First-principles data

Al(CH3) adsorbed on Ru(0001) / r²SCAN+rVV10//rev-vdW-DF2 (remark: the same calculation in rev-vdW-DF2 missed its lab check) / formation energy relative to Al(s), CH4(g) and H2(g) -1.07 eV
B-precovered Mo(321) (23.4 B per nm²) with adsorbed BF2, 1.11 nm² of surface per periodic cell / optB88-vdW//rev-vdW-DF2 (remark: the same calculation in rev-vdW-DF2 missed its lab check on clean surfaces; the layer has a lower arrangement that the search missed) / energy of formation from HF(g), BH3(g) and H2(g) -3.75 eV / change in adsorbate binding energy from the clean surface (positive = weakened, negative = strengthened) -0.18 eV